First-principles data

Crystal; Symmetry; System; Theory; Result
thorium monocarbide (ThC); -; (001) surface slab, ~8 Å thick, outermost Th replaced by Nb; PBEsol; mean density of states in a window of roughly ±0.2 eV centred on E_F 0.559 states/eV per atom
cubic Zn4AgCa; F-43m; Ca_Ag^{0}, 24-site supercell, all Δμ = 0 relative to the elemental phases; PET-MAD-S 1.6 (machine-learned potential); E_form 0.17 eV
VTeSe4; C2/m; sheet, 1 layer; r2SCAN+SOC; magnetization M 0.18 μB/atom
PbSe2; I4/mcm; S substituting for Se, 1 in 16; PET-OMAD-S (machine-learned potential); substitution energy 0.03 eV